Calculated properties

Ga3AsSe3 (Pc) | r2SCAN+rVV10 | net magnetic moment: 0.0 μB per atom
LiGaTi2N4 (I-4), Al at the Ti position (Al_{Ti}) | the study of a defect (r2SCAN, against HSE06's band edges) | dopant's formation energy in mid-gap: 0.86 eV